ScZrPt [Fmmm] by DFT (r2SCAN) → volume 20.5 Å3/atom
KNdTi2O6 [P4/mmm] by DFT (r2SCAN) → volume 15.2 Å3/atom